Simulation summary

Ca4PtO6 (R-3c); r²SCAN; shear elastic modulus: 56 GPa; Young's modulus: 145 GPa
AgCd2GaTe4 (I-42m); HSE06; HSE06 Fermi surface complexity factor for electrons: 0.9; minimum eigenvalue of the electron effective mass tensor at the HSE06 level: 0.10 m₀; HSE06 conduction-band effective mass in the heavy-mass direction: 0.10 m₀; minimum same-k energy spacing from the lowest conduction band to the next near the conduction band minimum in HSE06: 1.47 eV; assured electron complexity factor (HSE06): 0.9; assured HSE06 electron DOS effective mass: 0.10 m₀
AgGaTe<sub>2</sub> (I-42d); a fit to the RPA's screening (on r2SCAN's bands); screening wave vector: 1.15 Å⁻¹
SrCa2O3 (P-3m1), temperature: 300; Boltzmann equation in the hybrid HSE06; HSE06-BTE ⟨κ<sub>l</sub>⟩ at 300 K: 8.69 W/(m K); LTC in the most thermally resistive direction at 300 K from the phonon Boltzmann equation at the HSE06 level: 7.78 W/(m K); HSE06 Boltzmann-transport lattice thermal conductivity anisotropy (highest/lowest direction) at 300 K: 1.18; phonon ⟨Γ/ω⟩ at 300 K (HSE06, BTE): 2.19 %; off-diagonal share of the lattice thermal conductivity at 300 K in an HSE06 BTE calculation: 3.04 %